Calculated properties

Calculations on tetragonal ordered Hf0.25Zr0.25Ti0.5N [P4/mmm] with r2SCAN+SOC yield a density of states within about 0.4 eV of the Fermi level of 0.431 states/eV per atom.
Calculations on Va_Mg (q = 0) (4-fold site) in rhombohedral RbMg4Sb3 [R-3m] (32-atom host supercell, chemical potentials taken from the elemental phases) with MACE-MPA-0+D3(BJ) (machine-learned potential) yield a defect formation energy of 1.09 eV.
Calculations on a neutral Mo vacancy (next to 2 S and 4 Se) in NbMo3S3Se5 [Cm] (24-atom cell, from the pure elements) with r2SCAN+rVV10 yield a defect formation energy of 5.44 eV.
With r2SCAN+rVV10, we obtain for B_C in tetragonal NiC4N6 [P4_2/mnm] (1-in-16 replacement) a net spin moment of the cell of 9 μB and a largest spin moment on one atom of 1.743 μB.